Calculated properties

With r²SCAN, we obtain for BaRh3Ga2 in P6/mmm an E_form of -0.7 eV per atom.